Calculated properties

We ran r2SCAN+U+rVV10 on VBr2Cl (Cmcm) and found that its mean V spin moment together with the spin it induces in its surroundings is 2 μB.
When SrGa2SiO6 (C2/c, no. 15) is calculated with r2SCAN meta-GGA, the average net Bader charge per Sr atom is 1.67 e, the average net Bader charge per Ga atom is 1.97 e, the average net Bader charge per Si atom is 3.33 e and the average net Bader charge per O atom is -1.49 e.
When Cr2(NH3)6(NH2)3I3 (P6_3/mmc, no. 194) is calculated with r2SCAN+rVV10, the average volume of chromium atoms by Bader partitioning is 8.4 Å^3, the average volume of nitrogen atoms by Bader partitioning is 14.9 Å^3, the average volume of hydrogen atoms by Bader partitioning is 4.2 Å^3 and the average volume of iodine atoms by Bader partitioning is 54.1 Å^3.
When RbKAg2Br4 (I222, no. 23) is calculated with r2SCAN+rVV10, the average volume of rubidium atoms by Bader partitioning is 27.0 Å^3, the average volume of potassium atoms by Bader partitioning is 22.0 Å^3, the average volume of silver atoms by Bader partitioning is 24.4 Å^3 and the average volume of bromine atoms by Bader partitioning is 37.5 Å^3.
When AgNiF3 (R-3c, no. 167) is calculated with r2SCAN+U, the volume is 12 Å³/atom.
When Ba2YMn3O7 (Pmmm) is calculated with r2SCAN+U, the normalized volume derivative of the magnetic moment, (V/M)(dM/dV) is 0.30 and the bulk modulus B is 123 GPa.
When Sc2WRu3 (Cmmm, no. 65) is calculated with r2SCAN meta-GGA, the average net Bader charge per Sc atom is 1.53 e, the average net Bader charge per W atom is 0.63 e and the average net Bader charge per Ru atom is -1.23 e.
When L10 MnPd is calculated with r2SCAN meta-GGA, the EFG tensor eigenvalue Vzz for Mn is -1.34 ×10²¹ V/m², the asymmetry parameter of the electric field gradient at Mn is 0.00, the size of the Mn NMR quadrupolar coupling CQ is 10.7 MHz and the position of the highest-frequency peak in the manganese NQR spectrum is 3.20 MHz.